* cubic antiperovskite Mg₃PN: r2SCAN+rVV10 formation energy -0.91 eV/atom
* BiBO₃ (bismuth orthoborate) in R3m: r2SCAN meta-GGA formation energy -1.94 eV/atom
* NH₄SnN₂I₃ in R3m: r2SCAN meta-GGA formation energy -0.38 eV/atom
* Bi₂Mg₂Ba in P-3m1: r2SCAN meta-GGA formation energy -0.80 eV/atom
* WN in R-3m: DFT (PBE) formation energy 0.01 eV/atom; vs expt.: WN (δ, WC-type, P-6m2): formation enthalpy = -24.5 kJ/mol, or -0.127 eV/atom (298 K)
* Bi7O5F11 in C2: r2SCAN+rVV10 formation energy -2.25 eV/atom
* Fe6N5 in R-3m: r2SCAN meta-GGA formation energy -0.05 eV/atom
* ScOBr·H₂O in P2₁/m: r2SCAN+rVV10 formation energy -2.06 eV/atom
* NbMgO₃ in P-1: r2SCAN meta-GGA formation energy -2.86 eV/atom
* Fe3Co4NiGa2 in R-3m: DFT (PBEsol) formation energy -0.17 eV/atom
* VMnMgTe₃ in P-6m2: r2SCAN+rVV10 formation energy -0.72 eV/atom
* TiAl₂BaO₆ in C2/m: r2SCAN+rVV10 formation energy -3.31 eV/atom
* Co₂MnTi₂Sb₃ in P3m1: r2SCAN meta-GGA formation energy -0.46 eV/atom
* Pd₃GdAs₂ in C2/m: r2SCAN meta-GGA formation energy -0.84 eV/atom
* K2VBr4F2 in I4/mmm: r2SCAN+U+rVV10 formation energy -1.97 eV/atom
* Mn₂CeSi₂ in I4/mmm: r2SCAN meta-GGA formation energy -0.61 eV/atom
* Pb2TeSe in Pm: r2SCAN+rVV10 formation energy -0.55 eV/atom
* Na₂CoCl₄ (sodium tetrachlorocobaltate) in Pnma: r2SCAN+U formation energy -1.65 eV/atom
* Gd2Cu10P7 in R-3m: r2SCAN meta-GGA formation energy -0.43 eV/atom
* ReK₂Br₂Cl₄ in I4/mmm: r2SCAN+rVV10 formation energy -1.48 eV/atom
* Cd₂Li₂Se₃ in P4₂/nmc: r2SCAN meta-GGA formation energy -1.01 eV/atom
* AgBe2InTe4 in I-4: r2SCAN+rVV10 formation energy -0.37 eV/atom
* WTi₄Si₃ in P-31m: r2SCAN meta-GGA formation energy -0.74 eV/atom
* PdO2 in P42/mnm: r2SCAN meta-GGA formation energy -0.40 eV/atom
* Cs₂HfCl₆ (cesium hafnium chloride) in Fm-3m: r2SCAN0 formation energy -2.38 eV/atom
* SnBaTl₂Te₄ in I-42m: r2SCAN+rVV10 formation energy -0.77 eV/atom
* Fe₃Se₄ (triiron tetraselenide) in Pmm2: DFT (PBE) formation energy -0.24 eV/atom; vs expt.: Fe3Se4 (C2/m): formation enthalpy = -212.2 kJ/mol
* CdLi₂GeSe₄ in Pmn2₁: r2SCAN meta-GGA formation energy -0.89 eV/atom
* Cu2MnCl4 in I-4: r2SCAN+U formation energy -0.95 eV/atom
* SnKP in P-3m1: r2SCAN+rVV10 formation energy -0.44 eV/atom
* ScNiInAl4 in P4/mmm: r2SCAN meta-GGA formation energy -0.44 eV/atom
* Fe2Ti3Ta2O13 in Pm: DFT (PBE) formation energy -2.52 eV/atom